[DFT (PBEsol)] antifluorite Rb2S, 6 GPa (remark: without LO-TO splitting): highest phonon wavenumber at q = 0 (without LO–TO splitting) = 216 cm-1